When the point defect La_Hf in monoclinic HfO₂ (charge +1, spin 1, about C1 symmetry, nucleus: Hf with 7 O at 2.04 to 2.18 Å, 2.04 Å from the atom with the most spin) is calculated with HSE (remark: a lower, rearranged state exists; the isotropic part lacks core polarization), the isotropic ¹⁷⁷Hf hyperfine coupling a is -12.9 MHz and the axial ¹⁷⁷Hf hyperfine coupling b (A∥ = a + 2b) is 0.38 MHz.